DFT results

Within r²SCAN, Si_Zr substitutional defect in amorphous ZrB2 (averaged over the different sites) (remark: not checked against measurements; a learned potential made the glass; some hops differ from the host atom's; only 2 sites gave a value; sites were chosen for an easy hop of the host's atom) is found to have a vacancy-hop activation energy relative to Zr self-diffusion (migration barrier difference minus binding energy) of -0.75 eV.
Within r²SCAN, Ga_Zr substitutional defect in amorphous ZrB2 (averaged over the different sites) (remark: not checked against measurements; a learned potential made the glass; some hops differ from the host atom's; only 2 sites gave a value; sites were chosen for an easy hop of the host's atom) is found to have a vacancy-hop activation energy relative to Zr self-diffusion (migration barrier difference minus binding energy) of -0.83 eV.